Computed values

Compound  Space group  Case  Theory  Remark  Result  lab value
Fe2SeTe  P-6m2  -1.5% uniaxial deformation along [1-100]  PBEsol  -  average DOS within approximately ±0.2 eV of the Fermi level 0.983 states/eV per atom; spin polarisation near the Fermi level -19.71 %; highest spin moment of any atom 1.627 Bohr magnetons; E_strain 1.331 meV per atom; uniaxial stress (+ tensile, − compressive) -1.696 GPa  -
Mg2HgZnSe4  Cm  -  PBEsol  -  theoretical band gap 0.93 eV  -
GeSiO4  F-43m  -  SCAN  -  average volume per atom 18.6 Å³/atom  -
CdSnO2  I4mm  -  PBEsol  -  Voigt–Reuss–Hill shear modulus 21.37 GPa; polycrystalline Young's modulus (Hill) 59.16 GPa; C11 98.61 GPa; C12 93.70 GPa; C13 54.31 GPa  -
SnIn2Se2Te2  -  sheet  r2SCAN  -  theoretical band gap 0.00 eV  -
BN  P-6m2  -  LDA  -  incompressibility 154 GPa  BN (cubic, F-43m): bulk modulus = 369 GPa
B3P2As  Imm2  -  SCAN  doubtful: it includes the strain energy of another functional's geometry  heat of formation -0.36 eV atom⁻¹  -
Al2PSb  P-4m2  +2.4% uniaxial deformation along [100]  PBE+D3  -  wavenumber of the lowest-lying optical phonon at the Brillouin zone centre (negative if imaginary) 96.93 cm-1  -